Calculated properties

crystal & symmetry & system & theory & electron affinity χ [eV] \\
\hline
GaNbO₄ (110) surface & I4₁md, #109 & film 7.0 angstroms in thickness & DFT-PBEsol & 4.86 \\